Calculated properties

When Ti6Pd7Al16 (space group Fm-3m) is calculated with r2SCAN, the bulk modulus is 136 GPa. We ran r2SCAN on CuNbTe2 (space group P21/m) and found that its net moment is 0.00 μB/atom.